[r2SCAN+rVV10] a shorted capacitor of polar (Pca21) Hf0.5Zr0.5O2 (111) between Pt(111) electrodes, 6 cation planes thick, ordered alloy, fcc Pt strained to fit the film, abrupt single-domain model, polarization counted from cubic fluorite, with 1/2 O added for each outermost cation at its top interface, polarized toward the top interface (remark: not checked against measurements; the film became distorted at an interface): mean out-of-plane polar cation-anion offset in the bulk = 0.17 Å
[r2SCAN+rVV10] a shorted capacitor of wurtzite Al0.86Sc0.14N (0001) between Ta-ended TaN(111) electrodes, 8 cation planes thick, ordered alloy with zigzag chains of the rarer cation, rock-salt TaN strained to fit the film, abrupt single-domain model (remark: not checked against measurements): mean out-of-plane polar cation-anion offset in the bulk = 0.56 Å
[r2SCAN+rVV10] a shorted capacitor of wurtzite Al0.67Sc0.33N (0001) between Ti-ended TiN(111) electrodes, 8 cation planes thick, ordered alloy with zigzag chains of the rarer cation, rock-salt TiN strained to fit the film, single domain, with Al in place of the metal of the electrode's first plane at its top interface, polarized away from the top interface (remark: not checked against measurements): mean out-of-plane polar cation-anion offset in the bulk = 0.50 Å
[r2SCAN+rVV10] wurtzite-type Al0.86B0.14N(0001) capacitor with V-terminated VN(111) electrodes at zero bias, 8 cation layers thick, ordered alloy with zigzag minority-cation chains, rock-salt VN strained to match the film, single domain (remark: not checked against measurements): mean out-of-plane polar cation-anion offset in the bulk = 0.56 Å